When diffusion of the Ga_Ti-V_Ti complex in Ti2CN (I4_1/amd, No. 141) (an ordered alloy) is calculated with PBEsol on r2SCAN geometries (remark: the same calculation in r2SCAN missed its lab check), the Q at fixed vacancy concentration is 4.14 eV. We ran r2SCAN meta-GGA on anatase TiO2 (I41/amd) with a 1.56% Ta fraction on the Ti sublattice (4.6×10²⁰ cm⁻³) (periodic array of neutral dopants, at the undoped r2SCAN lattice) (remark: not checked against measurements) and found that its mean lattice strain Δa/a on cell relaxation is 0.070 %, its (c − c₀)/c₀ expected on cell optimisation is -0.046 %, its linear strain transverse to c on releasing the cell constraint is 0.129 %, its linear lattice strain per unit dopant concentration is 1.54 Å³ and its calculated band gap change due to dopant-induced lattice strain alone is -0.010 eV. We ran r2SCAN on r2SCAN+rVV10 geometries on a C atom (bonded to O and 2 C; one of 2 alike) of intact adsorbed acetylacetone (enol) on bare Cu2O(111) (coverage 0.81 per nm²) (remark: another termination may be more stable; the surface is metastable, as it has a lower form; includes a rearrangement of the slab) and found that its Bader charge on C in the ground state is 0.77 e and its initial-state ΔBE(C 1s) range across like atoms (max − min) is 0.11 eV. When the reaction Ir(MeCp)* + H* → Ir* + MeCpH* on Ir(100) (MeCpH: 1-methylcyclopentadiene) is calculated with RPBE//rev-vdW-DF2 (remark: only an estimate, as no saddle converged), the barrier height from the separately adsorbed reactants is 2.64 eV. We ran DFT-LDA on a bilayer of GaSe-type GaInSe2 (Se-In-Ga-Se from the bottom) on GaSe-type GaInSe2 (Se-Ga-In-Se from the bottom) sliding from AbbA BccB to AbbA CaaC stacking (sites lettered from the bottom, anions in capitals) (remark: not checked against measurements; the LDA lacks long-range dispersion) and found that its interlayer binding energy Eb is 9.72 meV/Å². When a near-interface Ge DB (three O back bonds) in nitrided GeO2 on Ge(001) (5.1 Å into the amorphous GeO2 from interface 1, total charge 0, reaction: Ge• + HCl → Ge-Cl + H) is calculated with r2SCAN + harmonic transition-state theory (remark: one path at one site in one model; the released atom ends up bonded, not free; only H's modes are counted; no tunnelling; not checked against measurements), the forward H/D kinetic isotope effect at 125 °C is 3.8, the forward H/D kinetic isotope effect at 400 °C is 2.2, the H/D KIE for the reverse step at 125 °C is 3.5 and the H/D KIE for the reverse step at 400 °C is 2.1. When the aqueous-phase oxidation of the germanium–silicon bond in GeH2(OH)-SiH3 (a model cluster for SiGe) using H2O2 as the oxidant along with NH3 (3 further explicit waters, etchant at 1 mol/L, its parts already together, multistep oxidation) is calculated with ωB97M-V/SMD//B3LYP-D4 (remark: this method missed its lab check; the change with temperature is unreliable; ωB97M-V's barriers for Ge and SiGe are far above those from measured etch rates), the Gibbs free energy barrier at 80 °C (largest rise from the reactants or any preceding minimum) is 80.7 kJ/mol and the log10 of the reaction rate per bond in 1/s from the Eyring equation at 80 °C with the preassociated etchant complex at 1 M is 0.9. We ran r2SCAN meta-GGA on an O atom (bonded to 4 In; 3.53 Å from the defect) at interstitial H (charge -1; as a hydroxyl; nearest metals Ga at 2.4 Å, Ga at 2.5 Å, Ga at 2.6 Å, Ga at 2.6 Å and In at 2.8 Å) in amorphous In-Ga mixed oxide with a molar In-to-Ga ratio of 1:2 (remark: such values missed their lab check; a learned potential made the glass; metals trap two of the electrons, and in HSE06 such forms are almost never as stable as charge +1; includes a lasting rearrangement of the glass) and found that its ¹⁷O quadrupole coupling constant (C_Q) is 3.35 MHz and its quadrupolar asymmetry is 0.54. When gaseous SiS2 (name: silicon disulfide) is calculated with binary-encounter-Bethe (BEB) theory on G0W0 levels//ωB97X-D3(BJ) (remark: this method missed its lab check), the maximum total ionisation cross section by electron impact is 10.8 Å². When the H-Ti pair (H_i–Ti_Ga) in β-gallium oxide (C2/m, No. 12) (charge +1, spin 1/2, on the Ga site with 6 O at a mean 2.00 Å, about C1 symmetry, nucleus: Ti with 6 O at 1.95 to 2.21 Å, part of the defect and with the most spin) is calculated with r2SCAN on HSE06 geometries (remark: transition-metal guests' couplings missed their lab check; the orbital term is left out, and may be large; in a test radical the isotropic part was over 25% off the all-electron value), the axial component of the ⁴⁷Ti hyperfine tensor, (A∥ − a_iso)/2 is 16.5 MHz. We ran LC-ωPBE-D3(BJ)/SMD//B3LYP-D4 on the aqueous cleavage of the Ge-Ge bond of Ge(GeH3)3-GeH3 (a cluster model of germanium) by F⁻ with NH4⁺ (3 further explicit waters, etchant at 1 mol/L, its parts already together, direct path with no adduct) (remark: this method missed its lab check; the change with temperature is unreliable; ωB97M-V's barriers for Ge and SiGe are far above those from measured etch rates) and found that its log10 of the reaction rate per bond in 1/s from the Eyring equation at 80 °C with the preassociated etchant complex at 1 M is -15.5. We ran PBEsol ΔSCF on r2SCAN+rVV10 geometries on a C atom (in a molecule with no bond to the surface; bonded to 3 H and C) of intact adsorbed HexSH on hydroxylated α-Al2O3(0001), with 15.3 bridging OH per nm² (coverage 0.73 per nm²) (remark: its lab check passed, but had no case like this) and found that its C 1s BE (vs. E_vac of the adsorbate-free surface, one-point calibration to experiment) is 289.46 eV. We ran r2SCAN ΔSCF on r2SCAN+rVV10 geometries on a C atom (in C5H7O2; bonded to O and 2 C; one of 2 alike) of reacted acetylacetone (enol) (split into C5H7O2 (on Hf) and H (on O)) on HfO2(-111) (monoclinic, clean surface) (coverage 0.76 per nm²) (remark: not checked against measurements; other products may be lower; less sure, as electrons probably drifted into a level that the hole pulls down) and found that its core-electron binding-energy shift of C 1s relative to C bonded to O and 2 C in Hacac vapour, C–O 1.25 Å, C–C 1.43 to 1.50 Å is -0.54 eV and its final-state (screening) part of the C 1s shift (relative to C bonded to O and 2 C in gaseous Hacac, C-O 1.25 Å, C-C 1.43 to 1.50 Å) is -1.38 eV. When an S vacancy with added Cl near the interface of amorphous Al2O3 on monolayer MoS2 (1.5 Å into the monolayer MoS2 from interface 1) is calculated with r2SCAN+rVV10 (remark: one site in one model; one charge is only metastable; the same calculation in HSE06 missed its lab check), the defect level (0/-1) above the valence band edge of monolayer MoS2 is 1.81 eV. When migration of the Cl interstitial in WSi2 (tungsten disilicide) (I4/mmm, No. 139) (in the slowest direction, along [001]) is calculated with r2SCAN+rVV10 + harmonic transition-state theory on rescaled r2SCAN geometries and vibrations (remark: not checked against measurements; most of the impurity would be trapped at vacancies, so a measured diffusivity would be lower), the log₁₀ D (D in m²/s) at 100 °C is -31.8, the log₁₀ D (D in m²/s) at 400 °C is -20.0, the log₁₀ D (D in m²/s) at 800 °C is -14.5, the apparent activation energy of the diffusion coefficient at 400 °C is 1.96 eV and the common logarithm of the diffusion frequency factor D₀ in m²/s at 400 °C is -5.3. We ran binary-encounter-Bethe (BEB) theory on G0W0 levels//ωB97X-D3(BJ) on gaseous SnCl2Br (name: bromodichlorotin) (remark: not checked against measurements) and found that its electron-impact ionization rate constant (Maxwellian EEDF, Te = 2 eV) is 3.8e-16 m³/s, its electron-impact ionization rate constant (Maxwellian EEDF, Te = 3 eV) is 3.4e-15 m³/s, its electron-impact ionization rate constant (Maxwellian EEDF, Te = 5 eV) is 2.3e-14 m³/s and its electron-impact ionization rate constant (Maxwellian EEDF, Te = 10 eV) is 1.2e-13 m³/s.